DFT results

With DFT-r2SCAN, we obtain for IrNb₅B₄ (#59) (element: Ir) a surface energy γ of the lowest-energy face in its most stable termination of 2.80 J/m², a WF of the most easily formed facet in its most stable termination of 4.63 eV and a plan-view Ir share of the lowest-surface-energy plane of 76 %.

Calculations on In₈ZrRuB₁₀O₃₀ (#2) with DFT-HSE06 yield a calculated band gap of 1.97 eV.